Computed values

PBEsol on rescaled r²SCAN geometries (VASP) gives Y_Ru at the (111) intrinsic stacking fault in Ru [Fm-3m] (remark: not checked against measurements) an E_seg at the site nearest the fault plane, negative for binding of 0.800 eV and an E_seg at the most stable site near the fault, negative for binding of -0.119 eV.
r²SCAN gives Ti-site Co at a (001) planar stacking fault (SF) in TiSi2 [Fddd] (with a shift of 1/4[110], axes b < a < c) (remark: not checked against measurements) an E_seg at the site nearest the fault plane, negative for binding of -0.110 eV and an E_seg at the most stable site near the fault, negative for binding of -0.147 eV.